Q: What does G0W0@ωB97X-D3(BJ)//ωB97X-D3(BJ) give for gaseous HfMeF3 (name: trifluoro(methyl)hafnium) (remark: not checked against measurements)?
A: The binding energy of occupied level 7 (counted from the highest, with levels of like energy grouped) is 35.9 eV.

Task: estimate the HSE06 result for the point defect F(O) in sinoite (N₂OSi₂) (total magnetic moment 0 μB for q = +1 and 1 μB for q = 0) (remark: one charge is never the lowest (negative U); from an extrapolated curve; such values missed their lab check).
Answer: relaxation energy (charge 0, from the geometry of charge +1) 3.19 eV

Task: estimate the harmonic transition-state theory on RPBE//rev-vdW-DF2 result for the reaction HfCpCl* → Hf(Cp)* + Cl* on Si-terminated HfSi(210) (axes b < c < a) (remark: a lower minimum than the products' lies just after the saddle).
Answer: log10 of the backward rate constant in s⁻¹ (300 °C, per site at unit coverages) 9.9

Task: estimate the r2SCAN result for Si-substituted BAs (F-43m, 1.56% Si occupancy on the B site, 5.7×10²⁰ cm⁻³) (neutral dopants in a periodic supercell, undoped r2SCAN lattice parameters, without SOC) (remark: the same calculation in HSE06 missed its lab check).
Answer: optical effective mass (undoped host with as many electrons in rigid bands) 0.330 m_e and unscreened plasma energy (undoped host with as many electrons in rigid bands) 1.54 eV

Q: What does HSE06 give for the point defect Te(O) in alpha-Al₂O₃ (total magnetic moment 1 μB for q = +1 and 0 μB for q = 0) (remark: such values missed their lab check)?
A: The emission width at 0 K (electron capture at charge +1) is 0.66 eV and the emission width at 0 K (hole capture at charge 0) is 0.62 eV.

Task: estimate the one-shot HSE06 on r²SCAN+rVV10 orbitals and geometries result for an unsupported (1̄11) nanosheet comprising 6 cationic layers of m-ZrO₂ (P21/c) (unpassivated, 1 Ce on Zr sites per 44 Å² surface cell, dopants in the subsurface cation layer) (remark: the same calculation in r2SCAN+rVV10 missed its lab check).
Answer: segregation energy from the film's middle (negative if favorable) -0.018 eV per Ce

Task: estimate the r²SCAN on HSE06 geometries result for the N(C)–S(C) complex in diamond (C) (charge 0, spin 1/2, about Cs symmetry, nucleus: C with 3 C at 1.50 to 1.54 Å and 1 S at 1.68 Å, 1.68 Å from the atom with the most spin, mean of 2 alike) (remark: this charge is never the stable one; in a test radical the isotropic part was over 25% off the all-electron value).
Answer: isotropic ¹³C hyperfine coupling a 56.4 MHz and axial ¹³C hyperfine coupling b (A∥ = a + 2b) 2.90 MHz

Task: estimate the optB88-vdW//rev-vdW-DF2 result for MoH2Cp2 adsorbed on Mo(110) precovered with 1.7 (Cp) per nm² (surface cell area 1.75 nm²) (remark: the same calculation in rev-vdW-DF2 missed its lab check on clean surfaces; an adsorbate's ring lies on the surface, and has nearly left its metal; an adsorbed state may be short-lived; it may split as it lands).
Answer: change in adsorption energy from the clean surface (positive if weaker) 0.42 eV

Q: What does HSE06 give for the Nb(Zr)–Sr(Zr) complex in monoclinic O₂Zr (charge 0, spin 1/2, about C1 symmetry, nucleus: O with 2 Zr at 2.04 to 2.10 Å, 1 O at 2.09 Å and 1 Sr at 2.38 Å, with the most spin) (remark: this charge is never the stable one)?
A: The principal ¹⁷O hyperfine value (smallest in size) is 30.6 MHz, the principal ¹⁷O hyperfine value (middle in size) is 32.5 MHz, the principal ¹⁷O hyperfine value (largest in size) is -231 MHz and the core-polarization part of the isotropic ¹⁷O hyperfine coupling is 75.5 MHz.

Task: estimate the r²SCAN+rVV10//rev-vdW-DF2 result for the reaction Ti(N(CH3)2)2Cl2* → Ti(N(CH3)2)Cl2* + N(CH3)2* on Al-terminated Al3Ti(110) precovered with 17.9 Ti per nm² (1.4 nm² cell) (remark: the same calculation in rev-vdW-DF2 missed its lab check on clean surfaces' barriers; the surface itself rearranges; may include the slab's own magnetism; the program warned about an electronic state).
Answer: energy of the transition state less that on the clean surface, both relative to the gas -4.33 eV

Q: What does LAK on r²SCAN geometries give for an O atom (bonded to 1 In, 1 Ga and 2 Zn; 3.07 Å from the defect) at an O vacancy (charge 0; the missing O was bonded to 2 Ga and 1 Zn; nearest metals Ga at 1.6 Å, Ga at 1.7 Å, Zn at 2.7 Å, Ga at 3.4 Å and Zn at 3.5 Å) in amorphous In-Ga-Zn-O (In:Ga:Zn = 2:3:1) (remark: such values missed their lab check; a learned potential made the glass)?
A: The quadrupole coupling C_Q of ¹⁷O is 1.74 MHz.

Task: estimate the ωB97M-V/SMD//B3LYP-D4 with no outer waters result for aqueous [Y(C2H4O7P2)(H2O)4]⁻ (capped trigonal prismatic, singlet, ligand bound by 3 phosphoryl O, protonated at alcohol O; ligand, in any protonation state: 1-hydroxyethane-1,1-diphosphonate).
Answer: intrinsic atomic orbital charge on Y 1.43 e, intrinsic atomic orbital charge on the 1-hydroxyethane-1,1-diphosphonate ligand -3.04 e, mean intrinsic atomic orbital charge per water ligand 0.15 e and intrinsic atomic orbital charge on the most positive H 0.437 e

Q: What does CCSD(T)//ωB97X-D3(BJ) give for the gas-phase dissociative ionization e⁻ + Ni(MeCp)(OH) → Ni(MeCp) + OH⁺ + 2 e⁻ (remark: not checked against measurements)?
A: The thermochemical threshold energy at 0 K is 17.10 eV.

Task: estimate the r²SCAN on PBEsol geometries result for randomly distributed Ta_Ir substitutional defects in cubic Ir in Fm3̄m (concentration of 2.9 per 100 host sites).
Answer: rough share of the projected density of states at the Fermi level (on Ir) 99 % and rough share of the projected density of states at the Fermi level (on Ta) 1 %

Task: estimate the binary-encounter-Bethe (BEB) theory on G0W0 levels//ωB97X-D3(BJ) result for gaseous ScCp2(SiH3) (name: bis(cyclopentadienyl)(silyl)scandium) (remark: not checked against measurements).
Answer: total electron-impact ionization cross section at 8 eV 0.0803 Å², total electron-impact ionization cross section at 10 eV 1.23 Å², total electron-impact ionization cross section at 12 eV 3.39 Å², total electron-impact ionization cross section at 15 eV 7.47 Å², total electron-impact ionization cross section at 20 eV 14.8 Å² and total electron-impact ionization cross section at 30 eV 24.7 Å²

Task: estimate the LAK on r²SCAN geometries result for an O atom (neighbours Ga at 1.79 Å (which has 3 O), Ga at 1.84 Å (5 O), Ga at 2.22 Å (5 O); 4.27 Å from the defect) at an O vacancy holding one H (charge 0; as H on metal; the missing O was bonded to 4 Ga; nearest metals Ga at 1.9 Å, Ga at 2.1 Å, Ga at 2.5 Å, Ga at 2.5 Å and Ga at 2.6 Å) in a-InGaO (In:Ga = 1:5) (remark: not checked against measurements; a learned potential made the glass; it may ionize in a larger cell; this form is never the stable one in HSE06).
Answer: isotropic ¹⁷O hyperfine coupling -79.9 MHz, principal ¹⁷O hyperfine value (smallest in size) -69.9 MHz, principal ¹⁷O hyperfine value (middle in size) -70.3 MHz and principal ¹⁷O hyperfine value (largest in size) -99.4 MHz